Simulation summary

AsTe2Ti2 (R-3m) / PBEsol with the coupling to phonons / electronic specific heat coefficient γ 7.01 mJ/(mol K²)